Compound	Symmetry	Case	Theory	Remark	Result
reactant complex of the gas-phase ligand exchange Ta((CH3)3CN)(N(CH3)2)3 + AlH3 → TaH((CH3)3CN)(N(CH3)2)2 + AlH2(N(CH3)2)	-	spin multiplicity 1	ωB97X-D3(BJ)	-	Ta-N distance (bond that the reaction breaks) 1.98 Å; Ta-N Mayer bond order (bond that the reaction breaks) 1.19; Al-H distance (bond that the reaction breaks) 1.68 Å; Al-H Mayer bond order (bond that the reaction breaks) 0.58; Ta-H distance (bond that the reaction forms) 2.08 Å; Ta-H Mayer bond order (bond that the reaction forms) 0.36
wurtzite AlN with Be on 8.33% of the cation sites and Hf on 8.33% of the cation sites	-	stress-free, one quasi-random Al40Be4Hf4N48 cell	r²SCAN+rVV10	-	mean Bader charge of Al 2.50 e; mean Bader charge of Be 1.73 e; mean Bader charge of Hf 2.32 e; mean Bader charge of N -2.42 e
alpha-quartz silicon(IV) oxide	P3221	V_Si–H_i center, charge +1, C1 symmetry, local vibrational mode: the 2nd highest of 3 found about its light atoms, mainly a stretch of O-O	PBEsol at r²SCAN's lattice	its lab check passed, but had no case like this; further local modes may be missing; may depend on the cell's size and k-points	harmonic wavenumber 1604 cm-1
underdense amorphous InGaZnO4 of density 5.53 g/cm³	-	O atom (bonded to 1 In and 2 Ga; 3.90 Å from the defect) at interstitial H (charge -1; as H on metal; nearest metals Zn at 1.6 Å, Ga at 2.0 Å, Zn at 3.0 Å, Zn at 3.1 Å and In at 3.2 Å)	LAK on r²SCAN geometries	such values missed their lab check; a learned potential made the glass; usually not the lowest form at this charge	quadrupole coupling C_Q of ¹⁷O 4.31 MHz
asymmetric 52.2° grain boundary (5 -11 3)/(-5 -9 7) (Σ31) in L12 Al3Sc	-	-	DFT-r2SCAN	not checked against measurements	grain boundary energy 1.06 J/m²
gaseous As(NMe2)	-	name: (dimethylamido)arsenic	CCSD(T)//ωB97X-D3(BJ)	not checked against measurements	anion vertical detachment energy 0.87 eV
amorphous HfO2 with 6.7 OH/nm²	-	reaction [C4H10O3Si]H* + HfCp(NMe2)3 → [C4H10O3Si]Hf(C5H5)(NMe2)2* + HNMe2 (HfCp(NMe2)3 = (cyclopentadienyl)tris(dimethylamido)hafnium) at a full inhibitor layer of butyltrihydroxysilane (bound by Si(nBu)(OH)3 + OH* → SiC4H11O3* + H2O; 4.2 per nm²), less one molecule per cell,, 1.19 nm² supercell	HSE06-D3(BJ)//r²SCAN+rVV10	not checked against measurements; one patch of a glass that a learned potential made; the reference layer relaxed to a lower form	reaction energy (from the separated reactants to the adsorbed products) -1.18 eV
the reaction BF* → B* + F* on Ir(111)	-	-	optB88-vdW//rev-vdW-DF2	the same calculation in rev-vdW-DF2 missed its lab check	activation barrier from the adsorbed reactant 2.67 eV
aqueous half-reaction [MoF2(OH)3(H2O)]⁻ + H⁺ + e⁻ ⇌ [MoF2(OH)2(H2O)2]⁻	-	-	ωB97M-V/SMD//B3LYP-D4 with 12 explicit outer waters	the method's mean absolute error on like measurements is 0.19 V	standard reduction potential vs SHE -0.02 V
reaction CH3CH(CH)NCHCNC(CH2)CH2* + O* → CH3CH(C)NCHCNC(CH2)CH2* + OH* on the Ni(111) surface	-	-	harmonic transition-state theory on optB88-vdW//rev-vdW-DF2	the same calculation in rev-vdW-DF2 missed its lab check on barriers	log10 of the forward rate constant in s⁻¹ (200 °C, per site at unit coverages) 0.0; log10 of the forward rate constant in s⁻¹ (300 °C, per site at unit coverages) 2.3; log10 of the forward rate constant in s⁻¹ (400 °C, per site at unit coverages) 4.0; log10 of the backward rate constant in s⁻¹ (300 °C, per site at unit coverages) 2.7
(0001)-oriented wurtzite AlN between short-circuited (110)-oriented WSi2 electrodes	-	8 cation planes thick, tetragonal WSi2 strained to fit the film, abrupt single-domain model	PBEsol on r²SCAN+rVV10 geometries	the same calculation in r2SCAN+rVV10 missed its lab check; an electrode reconstructed; includes any change in the interface's bonding	change in the electron barrier on polarization switching (pointing away from the electrode minus toward it) -0.31 eV
Sc-doped layered hexagonal GaN (16.7% of cation sites, layers held flat)	-	zero pressure, one Ga40Sc8N48 SQS	r²SCAN+rVV10	not checked against measurements	energy relative to the wurtzite phase 335.9 meV per formula unit